Computed values

With DD-PBE0 on HSE06 geometries, we obtain for Sr on Ga's site in wurtzite GaN (P63mc) (charge +1, spin 1, about Cs symmetry, nucleus: Sr with 5 N at 2.30 to 3.00 Å, part of the defect, 2.34 Å from the atom with the most spin) (remark: rough, as it's sensitive to the k-mesh; the isotropic part lacks core polarization) an isotropic ⁸⁷Sr hyperfine coupling a of -14.0 MHz and an axial ⁸⁷Sr hyperfine coupling b (A∥ = a + 2b) of -5.08 MHz. With DD-PBE0 on HSE06 geometries, we obtain for a complex of substitutional strontium on the zirconium site and substitutional silicon on the zirconium site in monoclinic ZrO$_2$ (charge -1, spin 1/2, about C1 symmetry, nucleus: Sr with 8 O at 2.27 to 3.05 Å, part of the defect, 4.59 Å from the atom with the most spin) (remark: this charge is never the stable one; the isotropic part lacks core polarization) an isotropic ⁸⁷Sr hyperfine coupling a of -3.08 MHz and an axial ⁸⁷Sr hyperfine coupling b (A∥ = a + 2b) of -1.41 MHz. Calculations on a complex of substitutional tantalum on the hafnium site and substitutional strontium on the hafnium site in monoclinic HfO$_2$ (charge 0, spin 1/2, about C1 symmetry, nucleus: Sr with 7 O at 2.32 to 2.47 Å, part of the defect, 2.37 Å from the atom with the most spin) with HSE06 hybrid DFT (remark: the isotropic part lacks core polarization) yield an isotropic ⁸⁷Sr hyperfine coupling a of -16.6 MHz and an axial ⁸⁷Sr hyperfine coupling b (A∥ = a + 2b) of -5.42 MHz. With HSE06 hybrid DFT, we obtain for substitutional iridium on the titanium site in tetragonal SrTiO$_3$ (I4/mcm) (charge 0, spin 1/2, about C1 symmetry, nucleus: Sr with 12 O at 2.65 to 2.87 Å, 3.38 Å from the atom with the most spin) (remark: some of the distortion may be the host's own; the isotropic part lacks core polarization) an isotropic ⁸⁷Sr hyperfine coupling a of -0.33 MHz and an axial ⁸⁷Sr hyperfine coupling b (A∥ = a + 2b) of -0.14 MHz.